{"formula": "Cd3Mg2S4Te", "sg": "#160", "xc": "PET-MAD-S 1.6 (machine-learned potential)", "remark": "without LO-TO splitting", "ω_max(Γ) [cm-1]": 380}
{"formula": "ScTi2InC", "sg": "P4/mmm", "xc": "PET-OMat-S (machine-learned potential)", "remark": "without LO-TO splitting", "ω_max(Γ) [cm-1]": 606}
{"formula": "BeAu2Br4", "sg": "I-42m", "xc": "PBEsol", "remark": "without LO-TO splitting", "ω_max(Γ) [cm-1]": 479}
{"formula": "lead magnesium tin telluride Pb2MgSnTe4", "sg": "#160", "xc": "r2SCAN", "remark": "without LO-TO splitting", "ω_max(Γ) [cm-1]": 197}
{"formula": "Ba2Li intermetallic", "sg": "#140", "case": "lattice fixed to that of Ba2Zn", "xc": "r2SCAN", "remark": "without LO-TO splitting", "ω_max(Γ) [cm-1]": 247}
{"formula": "BaAgGa3", "sg": "I-4m2", "case": "on the lattice of BaMgGa3", "xc": "r2SCAN", "remark": "without LO-TO splitting", "ω_max(Γ) [cm-1]": 159}
{"formula": "CoPdAgIn", "sg": "Pmmm", "case": "on the lattice of PtPdAgIn", "xc": "r2SCAN", "remark": "without LO-TO splitting", "ω_max(Γ) [cm-1]": 184}
{"formula": "Nb5Fe", "sg": "P4/mmm", "case": "-0.8% biaxial strain in the (001) plane", "xc": "HSE06", "remark": "without LO-TO splitting", "ω_max(Γ) [cm-1]": 253}
{"formula": "Y2Ir2In intermetallic", "sg": "#71", "xc": "PBEsol", "remark": "without LO-TO splitting", "ω_max(Γ) [cm-1]": 194}
{"formula": "gallium aluminum nitride GaAlN2", "sg": "#25", "xc": "r2SCAN", "remark": "without LO-TO splitting", "ω_max(Γ) [cm-1]": 793}
{"formula": "In4NP2As", "sg": "#38", "xc": "PET-OMAD-S (machine-learned potential)", "remark": "without LO-TO splitting", "ω_max(Γ) [cm-1]": 438}
{"formula": "zirconium telluride Zr2Te", "sg": "#194", "case": "lattice fixed to that of Zr2Se", "xc": "PBEsol", "remark": "without LO-TO splitting", "ω_max(Γ) [cm-1]": 293}
{"formula": "CdZrGeO5", "sg": "#15", "xc": "HISS", "remark": "without LO-TO splitting", "ω_max(Γ) [cm-1]": 897}
{"formula": "germanium disulfide", "sg": "#43", "xc": "r2SCAN", "remark": "without LO-TO splitting", "ω_max(Γ) [cm-1]": 433}
{"formula": "Th2NBiO", "sg": "#156", "xc": "SevenNet-0 (machine-learned potential)", "remark": "without LO-TO splitting", "ω_max(Γ) [cm-1]": 448}
{"formula": "Nb2Pd intermetallic", "sg": "#69", "case": "+1% isotropic strain within the (100) plane", "xc": "HSE12s", "remark": "doubtful: differences from other cells or methods may come from unequal k-meshes, smearings or other settings; without LO-TO splitting", "ω_max(Γ) [cm-1]": 234}